First-principles data

compound; system; theory; remark; result
indium zinc oxide (amorphous, 1 In per 1 Zn); Zn atom (bonded to 4 O at 1.91 to 2.06 Å), quenched, defect-free, sample ID 3; r2SCAN; "such values missed their lab check; a learned potential made the glass"; "C_Q(⁶⁷Zn) -17.5 MHz; quadrupolar asymmetry parameter η_Q 0.69"
indium zinc oxide (amorphous, 1 In per 3 Zn); "Zn atom (bonded to 4 O; 3.87 Å from the defect) at an O vacancy (charge +2; the missing O was bonded to 3 In and 1 Zn; nearest metals Zn at 1.7 Å, In at 2.6 Å, In at 2.7 Å, In at 2.8 Å and Zn at 3.2 Å)"; HSE06 on r²SCAN geometries; "such values missed their lab check; a learned potential made the glass; includes a lasting rearrangement of the glass"; C_Q(⁶⁷Zn) 21.1 MHz
amorphous InGaZnO4 (cooled at 3 K/ps); "Zn atom (bonded to 4 O; 3.25 Å from the defect) at an O vacancy holding one H (charge +1; as H on metal; the missing O was bonded to 2 In and 1 Ga; nearest metals Ga at 1.8 Å, In at 2.0 Å, In at 2.4 Å, Zn at 3.2 Å and Zn at 3.3 Å)"; HSE06 on r²SCAN geometries; "such values missed their lab check; a learned potential made the glass; the sign means little, as η is near 1"; C_Q(⁶⁷Zn) -16.9 MHz
amorphous 1:3:2 indium-gallium-zinc oxide; "Zn atom (bonded to 4 O; 3.76 Å from the defect) at an O vacancy (charge 0; the missing O was bonded to 1 In and 2 Ga; nearest metals Ga at 1.5 Å, Ga at 1.6 Å, In at 2.7 Å, Zn at 3.3 Å and In at 3.5 Å)"; r2SCAN; "such values missed their lab check; a learned potential made the glass"; "C_Q(⁶⁷Zn) -29.0 MHz; quadrupolar asymmetry parameter η_Q 0.46"
amorphous 5:1:3 indium-gallium-zinc oxide; "Zn atom (bonded to 4 O; 3.73 Å from the defect) at an O vacancy holding two H (charge +2; as one H on metal and a hydroxyl; the missing O was bonded to 3 In and 1 Zn; nearest metals In at 2.0 Å, In at 2.5 Å, In at 2.6 Å, Zn at 2.6 Å and In at 3.6 Å)"; r2SCAN; "such values missed their lab check; a learned potential made the glass; the sign means little, as η is near 1"; "C_Q(⁶⁷Zn) -23.7 MHz; quadrupolar asymmetry parameter η_Q 0.99"
gallium zinc oxide (amorphous, 1 Ga per 2 Zn); "Zn atom (bonded to 4 O; 3.95 Å from the defect) at an O vacancy holding one H (charge -1; as H on metal; the missing O was bonded to 1 Ga and 3 Zn; nearest metals Zn at 1.5 Å, Zn at 1.6 Å, Zn at 1.8 Å, Zn at 2.0 Å and Zn at 3.3 Å)"; HSE06 on r²SCAN geometries; "such values missed their lab check; a learned potential made the glass; metals trap two of the electrons, and in HSE06 such forms are almost never as stable as charge +1"; C_Q(⁶⁷Zn) 23.6 MHz
amorphous 5:1:6 indium-gallium-zinc oxide; "Zn atom (bonded to 4 O; 3.62 Å from the defect) at an O vacancy holding two H (charge +2; as one H on metal and a hydroxyl; the missing O was bonded to 1 In, 1 Ga and 1 Zn; nearest metals Zn at 1.7 Å, Ga at 2.0 Å, In at 2.8 Å, Zn at 3.3 Å and Zn at 3.3 Å)"; r2SCAN; "such values missed their lab check; a learned potential made the glass; the sign means little, as η is near 1"; "C_Q(⁶⁷Zn) 14.9 MHz; quadrupolar asymmetry parameter η_Q 0.93"
gallium zinc oxide (amorphous, 1 Ga per 5 Zn); "Zn atom (bonded to 4 O; 3.84 Å from the defect) at an O vacancy (charge 0; the missing O was bonded to 4 Zn; nearest metals Zn at 1.6 Å, Zn at 1.7 Å, Zn at 1.7 Å, Zn at 1.9 Å and Zn at 3.7 Å)"; r2SCAN; "such values missed their lab check; a learned potential made the glass"; "C_Q(⁶⁷Zn) 20.6 MHz; quadrupolar asymmetry parameter η_Q 0.80"
amorphous 1:1:4 indium-gallium-zinc oxide; "Zn atom (bonded to 4 O; 3.65 Å from the defect) at an O vacancy (charge 0; the missing O was bonded to 1 Ga and 2 Zn; nearest metals Zn at 1.5 Å, Ga at 1.6 Å, Zn at 1.8 Å, Zn at 3.4 Å and In at 3.6 Å)"; LAK on r²SCAN geometries; "such values missed their lab check; a learned potential made the glass"; C_Q(⁶⁷Zn) 9.6 MHz
amorphous 1:1:2 indium-gallium-zinc oxide; "Zn atom (bonded to 4 O; 3.48 Å from the defect) at interstitial H (charge -1; as H on metal; nearest metals Ga at 1.7 Å, In at 1.9 Å, Zn at 2.7 Å, In at 3.1 Å and Zn at 3.2 Å)"; LAK on r²SCAN geometries; "such values missed their lab check; a learned potential made the glass; usually not the lowest form at this charge"; C_Q(⁶⁷Zn) -20.9 MHz
indium zinc oxide (amorphous, 1 In per 2 Zn); "Zn atom (bonded to 4 O; 3.70 Å from the defect) at an O vacancy holding one H (charge +1; as H on metal; the missing O was bonded to 3 In and 1 Zn; nearest metals Zn at 2.1 Å, In at 2.1 Å, In at 2.6 Å, In at 3.1 Å and In at 3.2 Å)"; r2SCAN; "such values missed their lab check; a learned potential made the glass"; "C_Q(⁶⁷Zn) 25.1 MHz; quadrupolar asymmetry parameter η_Q 0.65"
amorphous 1:3:6 indium-gallium-zinc oxide; "Zn atom (bonded to 4 O; 3.34 Å from the defect) at interstitial H (charge -1; as H on metal; nearest metals Ga at 1.6 Å, Zn at 2.0 Å, Zn at 2.1 Å, Zn at 3.2 Å and Zn at 3.3 Å)"; HSE06 on r²SCAN geometries; "such values missed their lab check; a learned potential made the glass; usually not the lowest form at this charge"; C_Q(⁶⁷Zn) -13.3 MHz
indium zinc oxide (amorphous, 1 In per 5 Zn); "Zn atom (bonded to 4 O; 3.32 Å from the defect) at an O vacancy holding one H (charge +1; as H on metal; the missing O was bonded to 1 In and 4 Zn; nearest metals Zn at 1.8 Å, Zn at 2.2 Å, In at 2.2 Å, Zn at 2.6 Å and Zn at 2.7 Å)"; HSE06 on r²SCAN geometries; "such values missed their lab check; a learned potential made the glass"; C_Q(⁶⁷Zn) -10.6 MHz
amorphous 2:1:2 indium-gallium-zinc oxide; "Zn atom (neighbours O at 1.93, 1.98, 2.01 and 2.04 Å; nearest metal Zn at 3.02 Å; 3.02 Å from the defect) at interstitial H (charge +1; as a hydroxyl; nearest metals Ga at 2.4 Å, In at 2.4 Å, In at 2.7 Å, Zn at 2.8 Å and Zn at 3.0 Å)"; HSE06 on r²SCAN geometries; "such values missed their lab check; a learned potential made the glass"; "C_Q(⁶⁷Zn) 12.1 MHz; quadrupolar asymmetry parameter η_Q 0.56"
amorphous In-Ga-Zn oxide (In:Ga:Zn = 2:1:1); "Zn atom (bonded to 3 O; to 4 O without the defect; 1.54 Å from the defect) at an O vacancy (charge 0; the missing O was bonded to 2 Ga and 1 Zn; nearest metals Zn at 1.5 Å, Ga at 1.6 Å, Ga at 2.3 Å, Ga at 2.5 Å and Ga at 3.4 Å)"; HSE06 on r²SCAN geometries; "such values missed their lab check; a learned potential made the glass"; C_Q(⁶⁷Zn) -8.1 MHz
amorphous 3:1:2 indium-gallium-zinc oxide; "Zn atom (neighbours O at 1.94, 2.03 and 2.03 Å; H at 1.65 Å; nearest metal In at 3.06 Å; 1.65 Å from the defect) at interstitial H (charge -1; as H on metal; nearest metals Zn at 1.7 Å, Zn at 1.7 Å, In at 3.0 Å, In at 3.2 Å and Ga at 3.3 Å)"; LAK on r²SCAN geometries; "such values missed their lab check; a learned potential made the glass; the structure isn't a minimum in HSE06; usually not the lowest form at this charge; includes a lasting rearrangement of the glass"; "C_Q(⁶⁷Zn) -11.1 MHz; quadrupolar asymmetry parameter η_Q 0.50"